Computed values

HISS+SOC gives orthorhombic InGe2Te3 (space group Immm) (+3% biaxial strain in the (001) plane) a calculated band-gap energy of 0.00 eV.
DFT-r2SCAN predicts that Ti2Cr2N3 (space group I4/mmm) (+6.75% shear strain between [110] and [001]) has a mean nearest-neighbour (NN) spacing of 1.988 Å, a minimum first-shell coordination distance d_min of Cr of 1.989 Å and a largest Cr–ligand distance in the first coordination shell of 2.065 Å.
rVV10 predicts that monoclinic ZrMo2Se4Te2 (space group Cm) has a calculated band-gap energy of 0.00 eV.
DFT-PBEsol gives Au3Ga (space group R3) a D(E) averaged from about 0.4 eV below to about 0.4 eV above EF of 0.237 states/eV per atom and an energy relative to the Immm phase of 22.31 meV/atom.
DFT-r2SCAN gives SrMgCdSi2 (space group P42/mmc) a D(E) averaged from about 0.2 eV below to about 0.2 eV above EF of 0.309 states/eV per atom, a Voigt–Reuss–Hill shear modulus of 37.21 GPa, a polycrystalline Young's modulus (Hill) of 92.10 GPa, an elastic stiffness coefficient c11 of 119.2 GPa, an elastic stiffness coefficient c12 of 15.78 GPa and an elastic stiffness coefficient c13 of 37.68 GPa.
optB88-vdW gives CuAuAgSn2 (space group P3m1) (remark: doubtful: it relaxed to a cell whose proportions differ from the given one's by over 8%) a D(E) averaged from about 0.2 eV below to about 0.2 eV above EF of 0.426 states/eV per atom.
DFT-PBEsol gives 4H-ZnSe (space group P6_3mc) (started as P63mc (form 2)) a relative energy E_rel vs. the P63mc (form 1) polymorph of 0.920 meV/atom.
MACE-MPA-0 (machine-learned potential) gives rhombohedral RhCu3Al3 (space group R3m) a bulk elastic modulus of 117 GPa.
EAM (force field) predicts that orthorhombic Co7Ag (space group Fmm2) (+3% biaxial strain in the (001) plane, other dimensions held) has a total energy per atom referenced to zero strain of 23.48 meV/atom and an average of the two in-plane principal stresses (tension taken as positive) of 9.689 GPa.
DFT-PBEsol predicts that tetragonal Ta5Sn3 (space group I4/mcm) has a calculated band-gap energy of 0.00 eV.
DFT-r2SCAN predicts that tetragonal AgCd2InS4 (space group I-42m) has a bulk elastic modulus of 60 GPa.
DFT-HSE06 gives cubic Na2CaGe (space group Fm-3m) a lowest q = 0 optical phonon frequency ν_opt (minus sign if imaginary) of 83.47 cm⁻¹.
DFT-HSE06 predicts that trigonal In5AlN3Sb3 (space group P3m1) (remark: doubtful: it includes the strain energy of another functional's geometry) has an E_f of 0.14 eV atom⁻¹.
DFT-r2SCAN predicts that trigonal PbRu2S6 (space group P-31m) (at 2 GPa) has a lattice constant a of 6.522 Å, a unit cell dimension c of 4.508 Å, a density ρ of 6.017 g cm⁻³, a mean nearest-neighbour (NN) spacing of 2.407 Å, a minimum first-shell coordination distance d_min of Ru of 2.360 Å and a largest Ru–ligand distance in the first coordination shell of 2.360 Å.
WC predicts that tetragonal MnPd5As (space group P4/mmm) (spins up-up-down) has a D(E) averaged from about 0.4 eV below to about 0.4 eV above EF of 0.421 states/eV per atom, a spin polarization around the Fermi energy of 11.19 % and a maximum spin magnetic moment on a single atom of 4.106 μ_B.
TASK predicts that rhombohedral SrBiFeZrO6 (space group R3) (remark: not the ground state) has a net magnetization of 0.50 Bohr magnetons per atom.